Simulation summary

1. Mg-Pd-Cu compound MgPd2Cu, (110) film, thickness ≈ 11 Å, Mn substituted for the outermost Cu: r²SCAN magnetic moment 0.5 μB/atom
2. ScSeCl [Pmmn], sheet, 3-layer stack: EV93 electron effective mass 1.29 m_e
3. ZrTi3V2C6 (zirconium titanium vanadium carbide) [C2/m], (1 0 0) surface plane, slab thickness = 13.7 Å: r²SCAN+D3(BJ)-ATM+SOC work function 4.2 eV
4. CaPb2Te3 (calcium lead telluride) [Immm], (0 1 0) surface plane, slab thickness = 12.8 Å: r²SCAN ionization potential 4.7 eV
5. nickel(II) metavanadate(0 0 1) slab [C2/c], slab thickness = 8.0 Å: r²SCAN electron affinity 6.2 eV
6. AlICl6 [P21]: HSE06+D3(BJ) computed widest gap near the Fermi level 3.430 eV, computed gap between filled and empty levels 3.430 eV
7. Pt3PdS8 (platinum palladium sulfide) [R-3m]: HSE06+D3 lattice constant a 7.017 Å, lattice constant c 16.61 Å, density 6.667 g/cm³, mean distance to the nearest neighbour 2.367 Å, mean spacing of the layers 5.537 Å
8. Rb2NbCl6 (rubidium niobium chloride) [Fm-3m], Nb-site Ta (Ta_Nb), substituted fraction x = 1/4: r²SCAN+D3(BJ) density of states within about 0.4 eV of the Fermi level 0.772 states/eV per atom
9. Mo4S2Se3Te3 [P1], Te-site Br (Br_Te) (site 3 of 3), substituted fraction x = 1/6: PET-OMat-S+D3(BJ) (machine-learned potential) substitution energy 0.0 eV
10. Y2IrSi2 (yttrium iridium silicide) [C2/m]: PET-OMAD-S (machine-learned potential) shear modulus (Hill average) 66.09 GPa, Young's modulus (Hill average) 164.8 GPa, Poisson's ratio (Hill average) 0.247, longitudinal speed of sound in a polycrystal 5.149 km/s, transverse speed of sound in a polycrystal 2.986 km/s, elastic Debye temperature 369.1 K
11. W-Mo compound W2Mo9 [C2/m], (0 0 1) surface plane, slab thickness = 10.9 Å: LDA (remark: doubtful: it includes the strain energy of another functional's geometry) surface energy 3.9 J/m2
12. LaH6P3O12 [P3]: SG4 computed widest gap near the Fermi level 5.066 eV, computed gap between filled and empty levels 5.066 eV
13. BaCaTe4 (barium calcium telluride) [P4/nbm], (1 0 0) surface plane, slab thickness = 10.3 Å: r²SCAN+D3(BJ)-ATM electron affinity 3.6 eV
14. FrRb2TaTe4 (francium rubidium tantalum telluride) [I-42m], (1 0 0) surface plane, slab thickness = 8.7 Å: PET-MAD-S 1.6+D3(BJ) (machine-learned potential) surface energy 0.2 J/m2
15. Cd7HgS6Te2 [P3m1], S-site P (P_S) (site 1 of 6), substituted fraction x = 1/18: HSE computed widest gap near the Fermi level 0.959 eV, computed gap between filled and empty levels 0.000 eV
16. InGa5Al2N8 (indium gallium aluminum nitride) [C222], neutral N on the Ga site (N_Ga) (site 2 of 3), 32-atom simulation cell: r²SCAN mean outward shift of the defect site's first shell of neighbours 0.024 Å, largest shift of a host atom 0.331 Å